DFT results

We ran B2GP-PLYP-D3(BJ)//ωB97X-D3(BJ) on the gas-phase dissociative electron attachment e⁻ + Ni(CO)3(OH2) → Ni(CO)3⁻ + H2O (remark: not checked against measurements; spin-contaminated) and found that its 0 K thermochemical limit for the reaction is -0.45 eV. When monoclinic (P21/c) HfO2 with Al on 6.25% of the cation sites and compensating vacancies on 1.56% of the O sites (clamped to the polar phase's (111) plane at -1% biaxial strain, in its own lowest orientation, one quasi-random Hf30Al2O63 cell) is calculated with HSE06 on r²SCAN+rVV10 geometries (remark: not checked against measurements; the monoclinic phase is strongly distorted), the energy relative to the polar orthorhombic Pca2_1 film is -29.0 meV per formula unit. We ran r²SCAN+rVV10 on the band of the antisymmetric deformation of CH3 bonded to N (the lower in wavenumber of 2 such; one mode per cell) at the reacting site after the step Hf(NEtMe)4 → Hf(NEtMe)3* + NEtMe* on bare (0001) surface of β-Si$_{3}$N$_{4}$ (in-plane cell area of 1.5 nm²) (remark: the product may have lower forms) and found that its relative contribution of the named vibration to the band is 67 %. We ran r²SCAN+rVV10 on the band of the wag of BH2 bonded to Ge (one mode per cell) at the reacting site after the step BH3(g) → BH2* + H* (at neighbouring atoms of two dimers in one row (bare Si and bare Ge)) on clean Si(001)-2×1 (2.4 nm² cell) (remark: the product may have lower forms) and found that its band position (harmonic approximation) is 867 cm⁻¹ and its harmonic wavenumber with deuterium substituted for hydrogen is 682 cm⁻¹. We ran HSE06 on r²SCAN+rVV10 geometries on a free-standing (-101) film of 8 cation layers cut from monoclinic (P21/c) ZrO2 (with 3 × (O replaced by NH) on each face per 35 Å² cell) (remark: this method missed its lab check; sensitive to the arrangement of H; the k-mesh can miss a band edge) and found that its depth of the bulk valence band maximum below the average of the two surface vacuum levels is 6.11 eV. We ran r²SCAN + a Boltzmann-Landauer line model on a polycrystalline IrAl conductor line in the CsCl structure with a 1 nm nonconducting liner (trench AR 2, 295 K, non-specular walls, grains one line-width long) (remark: not checked against measurements; some of the line model's inputs missed their lab checks; the functionals differ widely on the bulk resistivity; the grain boundaries' resistance may not be converged) and found that its resistance per unit length for a 8 nm wide trench is 19200 Ω/μm, its resistance per unit length for a 10 nm wide trench is 8650 Ω/μm, its resistance per unit length for a 15 nm wide trench is 2210 Ω/μm, its resistance per unit length for a 20 nm wide trench is 879 Ω/μm, its resistance per unit length for a 50 nm wide trench is 54.1 Ω/μm and its resistance per unit length for a 12 nm wide trench is 4630 Ω/μm. When 3-hexyne adsorbed on amorphous MoO3 with 4.1 OH per nm² (a model of molybdenum's native oxide) (1.46 nm² cell) is calculated with r²SCAN+rVV10 (remark: one patch of a glass that a learned potential made), the nearest-neighbor distance from the molecule's C to surface H is 2.02 Å and the net charge of the adsorbed molecule by Bader charge analysis is 0.10 e. We ran HSE06 on r²SCAN geometries on an O atom (bonded to 2 In and 1 Ga; 3.88 Å from the defect) at an O vacancy holding one H (charge +1; as H on metal; the missing O was bonded to 2 In and 1 Ga; nearest metals Ga at 1.9 Å, In at 2.4 Å, In at 2.9 Å, Zn at 3.3 Å and Zn at 4.0 Å) in amorphous InGaZnO$_{4}$ with a low mass density of 4.75 g cm⁻³ (remark: such values missed their lab check; a learned potential made the glass) and found that its NQCC C_Q for ¹⁷O is 3.28 MHz.